{"formula": "surface dissociation step SiCl3N(CH3)2* + * → SiCl2N(CH3)2* + Cl* on Ni/Si-terminated NiSi(111)", "xc": "rev-vdW-DF2", "remark": "this method missed its lab check; the saddle is mainly another motion than the bond's breaking", "activation energy from the adsorbed reactant [eV]": 0.30, "apparent activation energy relative to the gas-phase reactant [eV]": -0.43}
{"formula": "BOH/Ru(0001)", "xc": "RPBE//rev-vdW-DF2", "remark": "the same calculation in rev-vdW-DF2 missed its lab check", "ΔE_form with BH3, H2O and H2 gases as the energy reference [eV]": -2.18}
{"formula": "(101) surface of α-cristobalite SiO2 with a single-silanol density of 4.9 nm⁻²", "case": "surface O atom (bonded to H, and to Xe of the adsorbate; accepting an H bond from O, donating an H bond to O; 1.4 Å above the adsorbate-free surface's top heavy atom) beside reacted XeF2 (split into FHOXe (with OH from the slab, with no bond to the surface) and F (on Si)), coverage 0.61 per nm²", "xc": "r2SCAN+rVV10", "remark": "other products may be lower", "bond length d(O-H) [angstrom]": 0.98, "O–Xe(ads) bond length [angstrom]": 2.08, "H···O hydrogen-bond length (as donor) [angstrom]": 1.95, "acceptor···H separation in the H bond accepted from O–H [angstrom]": 1.69}
{"formula": "electron-induced heterolytic cleavage TaCl2(OH) → TaCl(OH)⁺ + Cl⁻ in the gas phase", "xc": "CCSD(T)//ωB97X-D3(BJ)", "remark": "not checked against measurements; a ground state's spin is unsure", "Eth (thermochemical, 0 K) [eV]": 8.68}
{"formula": "a-InGaZnO (In:Ga:Zn = 2:1:1)", "case": "O atom (bonded to 1 In, 1 Ga and 2 Zn at 1.88 to 2.23 Å), defect-free, quenched sample 5", "xc": "HSE06 on r2SCAN geometries", "remark": "such values missed their lab check; a learned potential made the glass; the sign means little, as η is near 1", "¹⁷O quadrupole coupling constant (C_Q) [MHz]": 1.28}
{"formula": "Pca2_1 HfO2 (101) slab in vacuum (8 cation layers)", "case": "polar axis c, with 1 × (O added as a peroxide) on each face per 36 Å² cell", "xc": "HSE06 on r2SCAN+rVV10 geometries", "remark": "not checked against measurements; includes the effect of the field from its faces' net charge; it may have no barrier to the lower form; only metastable", "surface excess energy per unit area relative to the parent crystal and gaseous O2 at 0 K, averaged over both sides [J/m^2]": 1.956, "energy with respect to the bulk monoclinic (P21/c) phase and isolated O2 at 0 K [meV per cation]": 628.0, "adsorption energy per O atom as peroxide, relative to the bare film and O2 (negative if favorable) [eV]": 0.076}
{"formula": "zinc-blende Ge0.5Si0.5", "case": "Zn-on-Ge substitution, ordered model, charge -2", "xc": "HSE06 hybrid DFT", "nearest-neighbor Zn–Si distance (4 Si atoms) [angstrom]": 2.34, "force constant k of the Zn–Si stretch (4 nearest Si atoms) [eV/Å²]": 6.5}
{"formula": "clean Si(001)-2×1", "case": "reaction AsH3(g) → AsH2* + H* (dissociative adsorption) at the two atoms of one dimer (bare Si and bare Si), 2.36 nm² cell", "xc": "transition-state theory on rev-vdW-DF2//r2SCAN+rVV10", "remark": "r2SCAN+rVV10 missed its lab check on barriers", "log10 of the rate in s⁻¹ per unoccupied site for gas-phase reactant at 1 Torr crossing the barrier at 400 °C": 4.3, "log10 of the rate in s⁻¹ per unoccupied site for gas-phase reactant at 1 Torr crossing the barrier at 600 °C": 3.9, "log10 of the rate in s⁻¹ per unoccupied site for gas-phase reactant at 1 Torr crossing the barrier at 800 °C": 3.7, "log10 of the rate in s⁻¹ per unoccupied site for gas-phase reactant at 1 Torr crossing the barrier at 1000 °C": 3.6, "common logarithm of the rate constant in s⁻¹ for the adsorbed reactant to cross the barrier at 400 °C": 9.0, "common logarithm of the rate constant in s⁻¹ for the adsorbed reactant to cross the barrier at 600 °C": 9.9}
{"formula": "a free-standing (010) film of 6 cation layers cut from polar orthorhombic (Pca21) Hf0.5Zr0.5O2", "case": "polar axis c, Hf and Zr in alternate planes, with 2 × (O replaced by 2 F) on each face per 27 Å² cell", "xc": "HSE06 on r2SCAN+rVV10 geometries", "remark": "not checked against measurements", "total energy of the corresponding bulk phase relative to the bulk m-phase (P21/c) [meV per cation]": 66.5}
{"formula": "interstitial Ba in a-SiCN:H with 39 at.% H", "case": "Fermi level at mid-gap", "xc": "HSE06 on r2SCAN geometries", "remark": "not checked against measurements; the glass is a bond-switching model; no lower charge was tried", "minimum-energy charge state q [e]": 0.00}
{"formula": "gaseous MoO2Cl(NMe2)", "case": "name: chloro(dimethylamido)dioxomolybdenum", "xc": "ωB97M-V//ωB97X-D3(BJ)", "remark": "not checked against measurements", "IP_vert [eV]": 9.64, "adiabatic ionization energy [eV]": 9.08, "E(neutral) − E(anion) with both at the neutral equilibrium geometry [eV]": 0.81, "EA_adiab [eV]": 1.80, "vertical detachment energy of the anion [eV]": 2.78}
{"formula": "melt-quenched amorphous InGaZnO4 (quench rate 270 K/ps)", "case": "O atom (bonded to 1 In and 2 Ga; 2.93 Å from the defect) at interstitial H (charge -1; as H on metal; nearest metals Zn at 1.6 Å, In at 2.1 Å, Ga at 2.3 Å, Ga at 2.9 Å and Ga at 3.0 Å)", "xc": "LAK on r2SCAN geometries", "remark": "such values missed their lab check; a learned potential made the glass; usually not the lowest form at this charge", "¹⁷O quadrupole coupling constant (C_Q) [MHz]": 4.35}
{"formula": "isolated neutral P–Pd atom pair", "case": "lowest electronic state found, head-on collision, by centre-of-mass energy", "xc": "scalar-relativistic PBE0", "remark": "not checked against measurements", "apsis of the collision at 1 eV [angstrom]": 1.675, "apsis of the collision at 3 eV [angstrom]": 1.596, "apsis of the collision at 10 eV [angstrom]": 1.436, "apsis of the collision at 30 eV [angstrom]": 1.237, "apsis of the collision at 100 eV [angstrom]": 0.999, "apsis of the collision at 300 eV [angstrom]": 0.782}
{"formula": "bare Mo(110) slab", "case": "reaction MoOF4 → MoOF3* + F*, 1.12 nm² cell, gas at 10 Pa", "xc": "transition-state theory on optB88-vdW//r2SCAN+rVV10", "remark": "r2SCAN+rVV10 missed its lab check on sticking probabilities; an upper limit; no saddle was found", "log10 of the probability of reaction per gas-surface collision at 250 °C": 0.0}
{"formula": "the reaction CpH* → (Cp)* + H* on Ir(211)", "xc": "harmonic transition-state theory on optB88-vdW//rev-vdW-DF2", "remark": "the same calculation in rev-vdW-DF2 missed its lab check on barriers", "log10(k1/s⁻¹), forward step, T = 200 °C": 5.3, "log10(k1/s⁻¹), forward step, T = 300 °C": 6.6, "log10(k1/s⁻¹), forward step, T = 400 °C": 7.6, "log10 of the site-normalized backward rate constant in s⁻¹ at unit coverages, 300 °C": 3.7, "log₁₀ of the surface reaction probability per collision from the gas phase at 300 °C": 0.0}
{"formula": "Y/Ta co-substituted Pca2₁ HfO2 (Y on 6.25% of cation sites, Ta on 6.25% of cation sites)", "case": "stress-free, one quasi-random Hf28Y2Ta2O64 cell, uniform polarization reversal through the tetragonal structure", "xc": "r2SCAN meta-GGA", "remark": "the same calculation in r2SCAN+rVV10 missed its lab check; real films switch at far lower fields", "intrinsic coercive field for forward switching, from the steepest slope of the energy path [MV/cm]": 15.8, "backward-switching intrinsic Ec, from the steepest gradient of the energy–polarization path [MV/cm]": 16.5}